{"compound": "Li4GeS2O2", "space_group": "#63", "method": "PBE", "static dielectric constant": 41.3}